{"formula": "AgGaZr", "sg": "Amm2", "xc": "r²SCAN", "density of states within about 0.4 eV of the Fermi level [states/eV per atom]": 0.576, "highest zone-centre vibration of the computed cell [cm⁻¹]": 226.4}
{"formula": "AlAs4BGa4N2", "sg": "Cm", "xc": "r²SCAN", "density of states within about 0.4 eV of the Fermi level [states/eV per atom]": 0.067, "highest zone-centre vibration of the computed cell [cm⁻¹]": 621.3, "energy of mixing from Ga2AlNAs2 and Ga2BNAs2 in the P3m1 structure [meV/atom]": 20.18}
{"formula": "Sc3GaN", "sg": "Pm-3m", "xc": "WC", "density of states within about 0.4 eV of the Fermi level [states/eV per atom]": 0.438}
{"formula": "AsGa2N", "sg": "Pmc21", "xc": "AM05", "density of states within about 0.4 eV of the Fermi level [states/eV per atom]": 0.057}